## ScInAlGaO₆ in Cm
SCAN results
remark: doubtful: it includes the strain energy of another functional's geometry
ΔE_mix vs. Cm In₂AlGaO₆ and Cm Sc₂AlGaO₆: 5.191 meV per atom